{"compound": "Pb3Sn2Se5", "space_group": "R-3m", "method": "r²SCAN", "remark": "without LO-TO splitting", "highest-frequency Γ mode without LO–TO splitting [cm^-1]": 154}
{"compound": "Cr2Ir", "space_group": "Cmcm, No. 63", "method": "r²SCAN", "remark": "without LO-TO splitting", "highest-frequency Γ mode without LO–TO splitting [cm^-1]": 273}